Computed values

CuAu-ordered In0.5Ga0.5Sb (space group P-4m2)
functional: HSE06 hybrid DFT
calculated energy band gap: 0.40 eV
observed: In0.5Ga0.5Sb (alloy, F-43m): band gap 0.43 eV

Ga2AlTe3 (space group C2/m)
functional: HSE06 hybrid DFT
calculated energy band gap: 1.91 eV

InTe2Se (space group P21/m)
functional: r²SCAN+rVV10
calculated energy band gap: 0.00 eV

Cs3Cu3Mg2ZnTe6 (space group Imm2)
functional: HSE06 hybrid DFT
calculated energy band gap: 2.18 eV

Hg2CdZnTe4 (space group I-4)
functional: HSE06 hybrid DFT
calculated energy band gap: 0.89 eV

ZnBeS2 (space group R3m)
functional: HSE06 hybrid DFT
calculated energy band gap: 3.90 eV

SrYScO4 (space group Pnma)
functional: HSE06 hybrid DFT
calculated energy band gap: 5.16 eV

AlSi29C29N (space group Cm)
functional: HSE06 hybrid DFT
calculated energy band gap: 3.02 eV

CsAg2PaTe2S2 (space group C2/m)
functional: r²SCANh
calculated energy band gap: 0.89 eV

disilicon dinitride oxide (space group Cmc21)
functional: DD-RSH-CAM
calculated energy band gap: 8.24 eV

barium tetragermanate (space group C2)
functional: HSE06 hybrid DFT
calculated energy band gap: 4.87 eV

CrCo7As24 (space group R-3)
functional: HSE06 hybrid DFT
calculated energy band gap: 0.15 eV

PbTiI6 (space group P-3m1)
functional: DD-r²SCANH with spin-orbit coupling
calculated energy band gap: 3.07 eV

B5C3N4 (space group R-3m)
functional: HSE06 hybrid DFT
calculated energy band gap: 1.66 eV

Si6P2S9 (space group P-43m)
functional: HSE06 hybrid DFT
calculated energy band gap: 3.20 eV

PdAg2Te (space group Cmcm)
functional: r2SCAN meta-GGA
calculated energy band gap: 0.00 eV

Si5O4Se6 (space group I-4)
functional: HSE06 hybrid DFT
calculated energy band gap: 3.69 eV

Ca2PbSnSi2O10 (space group P-1)
functional: B3LYP
calculated energy band gap: 4.11 eV

ordered Ba0.2Sr0.8O (space group P63/mmc)
functional: HSE06 hybrid DFT
calculated energy band gap: 4.52 eV

Cs2NiPt3Ge4 (space group P1)
functional: r2SCAN meta-GGA
calculated energy band gap: 0.00 eV

YBi15O24 (space group Pm)
functional: HSE06 hybrid DFT
calculated energy band gap: 2.56 eV

BaSr16Bi7Sc7WO48 (space group P-1)
functional: HSE06 hybrid DFT
calculated energy band gap: 3.45 eV

TlAuTe2 (space group P4/mbm)
functional: HSE06 hybrid DFT
calculated energy band gap: 0.34 eV

Mg8Cd7PbSn16P32 (space group P-4)
functional: HSEsol
calculated energy band gap: 0.72 eV